Computed values

Q: What does r²SCAN ΔSCF on r²SCAN+rVV10 geometries give for a surface Ir atom (bonded to 9 Ir, and to Al of the adsorbate; 1.2 Å below the adsorbate-free surface's top heavy atom) beside reacted AlMeCl2 (split into AlCl2 (on Ir and O) and CH3 (on O)) on (111) surface of iridium with 25% of its fcc hollows occupied by oxygen in a 2×2 superstructure (θ = 0.98 nm⁻²) (remark: its lab check passed, but had no case like this; other products may be lower)?
A: The iridium 4f7/2 electron binding energy below the Fermi level after calibration against a single experimental peak is 60.44 eV, the ΔE$_B$(Ir 4f7/2) relative to the substrate line is -0.37 eV, the Ir 4f7/2 initial-state shift vs. the substrate line is -0.50 eV and the final-state term of ΔE$_B$(Ir 4f7/2) relative to the substrate peak is 0.13 eV.